DFT results

- Sn–O bond cleavage in the Sn(OH)3–OIn(OH)2(H2O) cluster (model of oxides of In, Ga, Zn or Sn such as IGZO or ITO) by aqueous HF2⁻, 1 M etchant, 3 more waters treated explicitly, bond from the metal to the incoming group forms first: r2SCAN-D4/SMD//B3LYP-D4 (remark: this method missed its lab check; the change with temperature is unreliable; the metal has fewer neighbors than in many solids, so may react far more easily than its film; the metal may hold too few waters; ωB97M-V's barriers on metals are below measured ones; forms with a further bridge, which can be much lower, were left out) log₁₀(k_TST/s⁻¹) per bond (80 °C, [etchant] = 1 M) 2.8
- Al-Mo co-doped m-Hf0.5Zr0.5O2 (P21/c), 12.5 cat% Al and 6.25 cat% Mo, fully relaxed, single Hf13Zr13Al4Mo2O64 SQS: r2SCAN+rVV10 average clamped static dielectric constant 21.7, ε_min^S (static, smallest principal value) 15.6, intermediate principal static dielectric constant at constant strain 21.0, highest principal component of the static clamped-strain permittivity 28.5
- bare rutile TiO2(110), reaction H2 → H* + H* (dissociative adsorption), 1.15 nm² supercell: r2SCAN+rVV10 (remark: this method missed its lab check on barriers; a product with both H on O may be much lower; sensitive to the slab's thickness) Ea,rev 0.31 eV
- reaction Si3H8* → SiH3SiH2* + SiH3* on Co/Si-terminated CoSi(100) precovered with 1.9 (EtCp) per nm², supercell area of 1.56 nm²: rev-vdW-DF2 (remark: this method missed its lab check on clean surfaces' barriers) reverse activation energy relative to the separately adsorbed products 1.44 eV, transition-state level on the energy profile, with the gas-phase reactant as zero -2.49 eV
- amorphous InGaZnO4 slab bearing 6.9 OH per square nanometer of surface, band of the twist of CH2 bonded to C and O (3 modes per cell) at the reacting site after the step O-H* + Si(OEt)4 → O-Si(OEt)3* + EtOH, 1.2 nm² surface cell: r2SCAN+rVV10 (remark: not checked against measurements; one small patch, and a learned potential made the glass; the product may have lower forms) infrared band strength per cell for out-of-plane polarisation 0.5 km/mol
- the reaction CH3CH2OH* → CH3CHOH* + H* on Mo(110) precovered with 1.7 C6H6 per nm², 1.75 nm² cell: harmonic transition-state theory on r2SCAN+rVV10//rev-vdW-DF2 (remark: the same calculation in rev-vdW-DF2 missed its lab check on clean surfaces' barriers) log10 of the forward rate constant in s⁻¹ at 200 °C 7.3, log10 of the forward rate constant in s⁻¹ at 300 °C 8.2, log10 of the forward rate constant in s⁻¹ at 400 °C 8.8, log10 of the reverse rate constant in s⁻¹ at 300 °C, per site at unit coverages 3.1
- amorphous Ga-Zn oxide (Ga:Zn = 2:1), Ga atom (with a share of the trapped electrons; neighbours O at 1.85, 1.90 and 1.94 Å; H at 1.94 Å; nearest metal Ga at 2.45 Å; 1.68 Å from the defect) at an O vacancy holding one H (charge -1; as H on metal; the missing O was bonded to 3 Ga; nearest metals Ga at 1.7 Å, Ga at 1.8 Å, Ga at 2.2 Å, Zn at 2.9 Å and Ga at 3.1 Å): HSE06 on r2SCAN geometries (remark: such values missed their lab check; a learned potential made the glass; metals trap two of the electrons) ⁷¹Ga quadrupole coupling C_Q (eQV_zz/h) -24.4 MHz, electric field gradient asymmetry parameter 0.44
- zinc-blende GaP [F-43m], Te on P's site next to a vacancy of Ga, charge +1, spin 3/2, about C3v symmetry, nucleus: P with 4 Ga at 2.36 to 2.37 Å, 3.79 Å from the atom with the most spin, mean of 3 alike: HSE06 (remark: the ground state is unsure; the isotropic part lacks core polarization) eigenvalue of A(³¹P) closest to zero 8.24 MHz, median-magnitude eigenvalue of A(³¹P) 8.65 MHz, largest-magnitude principal value of the ³¹P hyperfine tensor 27.5 MHz
- InP(110) surface carrying 4.1 adsorbed oxygen atoms per nm², with no adsorbates beforehand, 1.47 nm² supercell: r2SCAN+rVV10 (remark: a rebuilt layer, which a real surface needn't reach) mean QTAIM charge of added O bound to 1 In and 1 P -1.51 e, avg. O–In bond length, added O coordinated by 1 In and 1 P atoms 2.214 Å, O–P bond length averaged over added O with 1 In and 1 P neighbours 1.508 Å
- an extra Hf atom in amorphous Zr41Si11N48, relaxed from the largest voids, mean over sites: r2SCAN (remark: not checked against measurements; a learned potential made the glass; an estimate, as the glass settled further at some sites) E_sol vs. bulk Hf -0.73 eV
- Ba-substituted Ruddlesden-Popper Sr5Ti4O13 (2 Ba on Sr sites per 2 f.u.), lowest arrangement found, stress-free, space group Cm, the ideal Ruddlesden-Popper cell's axes a ≤ b: PBEsol on r2SCAN+rVV10 geometries (remark: this method missed its lab check) high-frequency dielectric constant along a 5.91, relative permittivity at optical frequencies for E ∥ b 5.91, electronic (ion-clamped) permittivity along c 5.71
- amorphous In-Ga-O with In:Ga = 1:1, In atom (bonded to 4 O and 2 H; to 5 O without the defect; 1.94 Å from the defect) at an O vacancy holding two H (charge 0; as two H on metals; the missing O was bonded to 3 In and 1 Ga; nearest metals In at 1.9 Å, In at 2.1 Å, Ga at 2.4 Å, In at 2.5 Å and In at 3.9 Å): r2SCAN (remark: not checked against measurements; a learned potential made the glass; with the core hole its sign may differ) initial-state In 1s core-level shift (CLS) from the mean In binding energy in the defect-free film 0.35 eV, initial-state indium 1s core-electron binding energy minus that of the same atom without the defect 0.11 eV
- tungsten [Im-3m], unsupported 1.12-nm-thick nanosheet with (110) faces, made, 5 atomic planes, ordered array of 7 O adatoms per nm² on the upper surface, at 300 K, current flow in the [1-1-1] direction: r2SCAN (remark: not checked against measurements) ballistic conductance divided by width (Gb/W) 11.7 G₀/nm, specific ballistic conductance Gb/A 0.809 ×10¹⁵ S/m², (G_bal/A)/(G_bal/A)_bulk 0.970, σ/σ_bulk (same constant τ) 0.632, fraction of the adsorbate-free film's ballistic conductance along the same lattice direction 0.713
- amorphous W48N12O40, melt-quenched: PBEsol (remark: a learned potential made the glass) shortest d(N–N) 2.52 Å, minimum N–O interatomic distance 2.36 Å, minimum N–W interatomic distance 1.78 Å, shortest d(O–O) 2.32 Å, minimum O–W interatomic distance 1.72 Å, shortest d(W–W) 2.43 Å
- clean TiN(100) surface, B atom (in BCl2; bonded to 2 Cl, and to N and Ti of the surface) of the adsorbed product of the step BCl3 → BCl2* + Cl*, 0.86 nm⁻² coverage: r2SCAN on r2SCAN+rVV10 geometries (remark: the product may have lower forms) initial-state Bader charge of B (no core hole) 1.41 e, q_Bader(B) with the core hole (hole charge included) 0.35 e, change in adsorbate Bader electron population from the ground state to the core-hole state (overestimates electron transfer) 1.31
- oxidative-addition intermediate for RuH2(PF3)3(g) + SiH4(g) → RuH3(SiH3)(PF3)3(g), singlet, with both the reactant and the product bonds: PW6B95-D3(BJ)//ωB97X-D3(BJ) (remark: not checked against measurements) ΔH_298 with respect to the isolated reactants -115.5 kJ mol⁻¹